Computed values

compound; symmetry; method; remark; ΔE_mix vs. Cmcm MnPO4 and Cmcm MnAsO4 [meV atom⁻¹]
Mn2AsPO8; Amm2; DFT-PBE; doubtful: the cell and its end members may not have kept one structure; 7.600